r2SCAN predicts that the (010) facet of Cu4GaTi3Ru4O24 (space group Immm, No. 71) has an E_surf of 0.53 J/m^2.
r2SCAN+rVV10 predicts that the (0001) facet of LiTlO2 (space group P-3m1, No. 164) has an E_surf of 0.22 J/m^2.
r2SCAN gives the (311) facet of cubic Laves phase LaAl2 an E_surf of 1.14 J/m^2.
r2SCAN gives the (001) facet of Ga4Sb2O9 (space group Pbam, No. 55) an E_surf of 0.77 J/m^2.
r2SCAN gives the (001) facet of Mn3Ga7 (space group C2/m, No. 12) an E_surf of 0.78 J/m^2.
r2SCAN+rVV10 gives the (021) facet of Ge2Te2Se (space group Cmc2_1, No. 36) an E_surf of 0.33 J/m^2.
PBEsol predicts that the (11-20) facet of Cu2Ga (space group R3m, No. 160) (different surface termination) has an E_surf of 1.37 J/m^2.
r2SCAN gives the (10-10) facet of BaGa12O19 (space group P6_3mc, No. 186) an E_surf of 1.67 J/m^2.